Simulation summary

the gas-phase protolysis IrF6 + HI → IrF5I + HF | transition-state theory with Eckart tunneling on PBE0-D3(BJ)//ωB97X-D3(BJ) (remark: the same calculation in ωB97M-V missed its lab check on rates; overstated, as the saddle lies below the reactants; strong spin-orbit coupling is left out) | log10 of the rate constant in cm³ molecule⁻¹ s⁻¹ (100 °C, high-pressure limit) -14.6 | log10 of the rate constant in cm³ molecule⁻¹ s⁻¹ (200 °C, high-pressure limit) -14.0 | log10 of the rate constant in cm³ molecule⁻¹ s⁻¹ (300 °C, high-pressure limit) -13.6 | log10 of the rate constant in cm³ molecule⁻¹ s⁻¹ (400 °C, high-pressure limit) -13.2
SiHOH(ads) → SiOH(ads) + H(ads) on Si-terminated tetragonal WSi2(112) | optB88-vdW//rev-vdW-DF2 (remark: not checked against measurements) | reaction energy (each species adsorbed separately) -0.04 eV
the first transition state in the aqueous oxidation of the Si-Si bond of SiH2(OH)-SiH2F (a cluster model of silicon) by HO2⁻, 3 further explicit waters, etchant at 1 mol/L, multistep oxidation; at this point: Si-O forms and 2 H transfers | B3LYP-D4/C-PCM | Si-Si distance (bond to the leaving group) 2.365 Å | magnitude of the imaginary frequency 1072 cm-1
sixth intermediate in the aqueous cleavage of the Si-N bond of Si(NH2)2F-NHSiH3 (a cluster model of silicon nitride) by H2SO4, 3 further explicit waters, etchant at 1 mol/L, its parts already together, associative path; at this point: adduct | ωB97M-V/SMD//B3LYP-D4 | Si-N Wiberg bond order (bond to the leaving group) 0.47 | intrinsic atomic orbital charge on the central Si 1.81 e | intrinsic atomic orbital charge on the leaving N -0.93 e
H_i defect in amorphous In-Ga oxide, cation ratio In:Ga = 2:1, H sitting 1.54 Å from the Ga it is bonded to, first O neighbour of H at 2.46 Å, defect in the -1 charge state | r²SCAN (remark: a learned potential made the glass; this method's wavenumbers just missed their lab check) | highest harmonic wavenumber of H 2038 cm-1 | Bader charge of H -0.36 e
hydroxylated wurtzite ZnO(0001), with 5.6 bridging OH per nm², C atom (in C6H6N; bonded to H and 2 C; one of 5 alike) of the adsorbed product of the step OH* + aniline → NHPh* + H2O, coverage 0.92 per nm² | PBEsol ΔSCF on r2SCAN+rVV10 geometries (remark: not checked against measurements; the slab has an unscreened polarization field; the product may have lower forms) | core-level C 1s binding-energy shift (relative to C bonded to H and 2 C in gaseous aniline, 1.39 and 1.40 Å from its heavy neighbours) -2.44 eV
HN(CH3)2 adsorbed on Mo/N-terminated β-Mo2N(001) | detailed balance with unit sticking on optB88-vdW//rev-vdW-DF2 (remark: the same calculation in rev-vdW-DF2 missed its lab check on binding energies) | log10 of the desorption rate constant in s⁻¹ (200 °C) 1.5 | log10 of the desorption rate constant in s⁻¹ (300 °C) 4.1 | log10 of the desorption rate constant in s⁻¹ (400 °C) 6.0
amorphous-phase InGaZnO4, O atom (bonded to 1 In, 1 Ga and 1 Zn; 2.96 Å from the defect) at interstitial H (charge -1; as a hydroxyl; nearest metals Zn at 2.1 Å, Ga at 2.4 Å, In at 2.5 Å, Zn at 2.6 Å and Zn at 2.7 Å) | r²SCAN (remark: such values missed their lab check; a learned potential made the glass; metals trap two of the electrons, and in HSE06 such forms are almost never as stable as charge +1; includes a lasting rearrangement of the glass) | quadrupole coupling C_Q of ¹⁷O 6.01 MHz | field-gradient asymmetry η 0.34
near-interface oxygen vacancy in a-La2O3/a-HfO2, 3.5 Å deep in the a-La2O3 layer measured from interface 2, bonded to 4 La | HISS (remark: one site in one model; a nearby site is lower; a lower state of another sort isn't counted; includes a wider rearrangement of the stack; not converged with the cell's size; a lower structure may be missing; the same calculation in HSE06 missed its lab check) | effective correlation energy U (charge +1) 0.02 eV
gaseous iPrCpH, name: 1-isopropylcyclopentadiene | ωB97M-V//ωB97X-D3(BJ) | C 2p share of the orbital emptied by vertical ionization 97 % | root-mean-square radius of the orbital emptied by vertical ionization 1.8 Å
(110) face of bare molybdenum, ordered monolayer of the amine C18H39N (R-NH2 → RNH2*, R = octadecyl) | BEEF-vdW on rev-vdW-DF2 geometries (remark: not checked against measurements; a small difference, which magnifies errors) | reaction energy per added molecule (on going from 3.58 to 4.09 per nm², negative if favourable) -1.1 eV | reaction energy per added molecule (on going from 4.09 to 4.77 per nm², negative if favourable) -2.6 eV
PbCl(H2O)3⁺ (aq), distorted seesaw, singlet | ωB97M-V/SMD//B3LYP-D4 with no outer waters | HOMO energy -10.100 eV | LUMO energy (may be a diffuse state) 0.521 eV | continuum solvation energy -381.3 kJ/mol | dipole moment (about the center of mass) 12.96 D